HfO7Si2V [C2, no. 5] / hybrid DFT (HSE06) (remark: without LO-TO splitting) / top optical phonon: 1191 cm-1
CsI6Pb2Rb [Pmn2_1, no. 31] / DFT-PBEsol (remark: without LO-TO splitting) / top optical phonon: 117 cm-1
AlBGa2P4 [P3m1, no. 156], (10-10) in-plane biaxial strain of +3% / DFT (r2SCAN) (remark: without LO-TO splitting) / top optical phonon: 656 cm-1
LaCu4Ga [Cmmm] / DFT-PBEsol (remark: without LO-TO splitting) / top optical phonon: 236 cm-1
Be2CdTe5Zn2 [R3m, no. 160] / DFT (r2SCAN) (remark: without LO-TO splitting) / top optical phonon: 475 cm-1
NaLa2CsTe4 [P2/m], on the lattice of NaLa2TlTe4 / MACE-MPA-0 (machine-learned potential) (remark: without LO-TO splitting) / top optical phonon: 147 cm-1
MgNa2Se4Ti [I-4, no. 82], at 1 GPa / DFT (r2SCAN) (remark: without LO-TO splitting) / top optical phonon: 346 cm-1
ordered AlP0.5As0.5 [P3m1, no. 156], in the Ga2PAs lattice / GFN1-xTB (tight binding) (remark: without LO-TO splitting) / top optical phonon: 379 cm-1
CdLuNO [Pmma, no. 51], in the MgLuNO lattice / r2SCAN+D4 (remark: without LO-TO splitting) / top optical phonon: 628 cm-1
AlC2Ti [P4/mmm, no. 123] / HISS+SOC (remark: without LO-TO splitting) / top optical phonon: 631 cm-1
ordered Mg0.25Cd0.75Se [P-43m, no. 215] / DFT (r2SCAN) (remark: without LO-TO splitting) / top optical phonon: 275 cm-1
Bi4Se7Sn [P-3m1, no. 164], in the SnBi4S7 lattice / rVV10 (remark: without LO-TO splitting) / top optical phonon: 189 cm-1